Within optB88-vdW, Li6S2Se in I4/mmm is found to have a hole mass (harmonic mean over directions) of 0.736 m_e.
Ba2Ra4As3I3 in P-1 was studied in PBEsol (remark: doubtful), where its hole mass (harmonic mean over directions) equals 1.260 m_e.